Ruddlesden-Popper Sr3Ti2O7 with 2 Ba for Sr in 2 formula units, lowest arrangement found, stress-free, space group I4/mmm by DD-PBE0 on r²SCAN+rVV10 geometries (remark: not checked against measurements) -> computed band gap 3.48 eV
isolated slab with 8 metal-atom layers built from bulk ferroelectric Pca21 ZrO2 in the (011) orientation, P ∥ c, 3 H2O(ads) per face, 38 Å² cell by r²SCAN+rVV10 (remark: not checked against measurements; sensitive to the arrangement of H; the k-mesh can miss a band edge) -> electron affinity χ of the positively poled surface, referenced to the bulk conduction band minimum 1.28 eV, electron affinity E_vac − EC (bulk EC, surface with negative bound polarization charge) 3.34 eV
methylated amorphous SiO2 (a model of SiOCH), with 2.8 Si-CH3 and 1.4 OH per nm², reaction Ru(tmm)(CO)3 → Ru(tmm)(CO)2* + CO (Ru(tmm)(CO)3 = tricarbonyl(trimethylenemethane)ruthenium) at a full inhibitor layer of HCOOH (bound by HCOOH + OH* → CHO2* + H2O; 1.4 per nm²), less one molecule per cell,, 1.45 nm² cell, gas at 10 Pa by transition-state theory on ωB97M-V//r²SCAN+rVV10 (remark: not checked against measurements; an unconfirmed saddle; one patch of a glass that a learned potential made; the slab may have a lower form; with estimated vibrations) -> log10 of net reaction events per site per second at 150 °C, disregarding competing reactions -14.1, log10 of net reaction events per site per second at 250 °C, disregarding competing reactions -11.5, log10 of net reaction events per site per second at 350 °C, disregarding competing reactions -9.7
amorphous In-Ga-Zn-O (In:Ga:Zn = 2:1:1), O atom (bonded to 3 In and 1 Zn; 3.49 Å from the defect) at an O vacancy holding two H (charge +2; as one H on metal and a hydroxyl; the missing O was bonded to 2 In and 2 Zn; nearest metals Zn at 1.9 Å, In at 2.2 Å, In at 2.2 Å, Zn at 2.6 Å and Zn at 3.5 Å) by r2SCAN (remark: such values missed their lab check; a learned potential made the glass) -> ¹⁷O QCC (C_Q) -2.75 MHz, EFG tensor asymmetry 0.28
scission of surface-bound Al(CH3)Cl2 into surface-bound AlCl2 and CH3 on Rh(111) by harmonic transition-state theory on optB88-vdW//rev-vdW-DF2 (remark: the same calculation in rev-vdW-DF2 missed its lab check on barriers) -> 200 °C forward rate constant, log10(k/s⁻¹) 10.8, 300 °C forward rate constant, log10(k/s⁻¹) 10.9, 400 °C forward rate constant, log10(k/s⁻¹) 11.0, log10 of the reverse rate coefficient in s⁻¹ per surface site at 300 °C, for unit coverages of the reacting species 10.8, common logarithm of the reaction probability per molecule striking the surface from the gas at 300 °C 0.0
Al7ScN8 [Cm], Y replacing Sc (Y_Sc), ordered phase of the alloy by r²SCAN with HSE06 band edges + a polaron self-interaction correction (remark: less sure for a partly filled d or f shell; the host's gap may be too narrow) -> transition level ε(1+/0) measured from the VBM 0.81 eV, transition level ε(1+/0) measured down from the CBM 4.54 eV
isolated slab with 6 metal-atom layers built from bulk ferroelectric Pca21 Hf0.5Zr0.5O2 in the (001) orientation, c is the polar axis, cation planes alternate between Hf and Zr, top and bottom surfaces each have 2 O replaced by 2 × 2 F per cell (26 Å²), face names follow the as-cut polarization by LDA on r²SCAN+rVV10 geometries (remark: not checked against measurements) -> ΔE_bulk of the parent phase relative to the m-phase (P21/c) 43.9 meV per cation
non-crystalline Ga-Zn oxide of metal composition Ga:Zn = 1:1, O atom (neighbours Zn at 1.91 Å (which has 2 O), Zn at 2.00 Å (4 O), Zn at 2.03 Å (5 O), Zn at 2.05 Å (4 O); 3.24 Å from the defect) at an O vacancy holding one H (charge 0; as H on metal; the missing O was bonded to 2 Ga and 2 Zn; nearest metals Zn at 1.9 Å, Ga at 2.1 Å, Ga at 2.1 Å, Zn at 2.3 Å and Zn at 3.2 Å) by HSE06 on r²SCAN geometries (remark: a learned potential made the glass; this form is never the stable one in HSE06) -> l = 0 component of the spin population in the atom's PAW augmentation sphere 0.004 electrons, p-projected spin density integrated over the atomic PAW sphere 0.055 electrons
reaction SiBr4* → SiBr3* + Br* on Si-terminated ZrSi2(021) (axes c < a < b) by r²SCAN+rVV10//rev-vdW-DF2 (remark: not checked against measurements) -> reaction energy at infinite separation of the adsorbed species -2.01 eV
ZnGaInO4 [P2/m], Co replacing Ga (Co_Ga), Ga and Zn ordered in rows, charge 0, spin 2, about Cs symmetry, nucleus: O with 1 Co at 1.98 Å and 3 In at 2.20 to 2.22 Å, 1.98 Å from the atom with the most spin by HSE06 -> ¹⁷O A-tensor eigenvalue of smallest magnitude -10.6 MHz, oxygen-17 hyperfine interaction tensor eigenvalue with the middle absolute value -13.1 MHz, ¹⁷O A-tensor eigenvalue of largest magnitude -23.0 MHz, core-polarization contribution to the ¹⁷O isotropic hyperfine coupling constant 3.99 MHz
gas-phase reaction AlH2(iPr-amd) → AlH2 + iPr-amd, iPr-amd: N,N'-diisopropylacetamidinate by ωB97M-V//PBE0-D3(BJ) (remark: not checked against measurements) -> enthalpy change for the reaction at 298 K 515.0 kJ mol⁻¹
NiSi [Pnma], freestanding 1.34-nm-thick (010)-oriented thin film, 8-monolayer film, J ∥ [001], 300 K by RPBE on rescaled r²SCAN geometries (remark: not checked against measurements) -> ballistic-limit G/W 7.73 G₀/nm, ballistic Landauer conductance per cross-sectional area G/A 0.441 ×10¹⁵ S/m², ballistic conductance per unit area normalised by its bulk value 0.901, conductivity relative to bulk at the same constant relaxation time 0.536